compound & space group & case & functional & shear modulus G [GPa] & E-modulus [GPa] \\
\hline
LaFeGe3 & I4mm & no spin & r²SCAN & 57 & 144 \\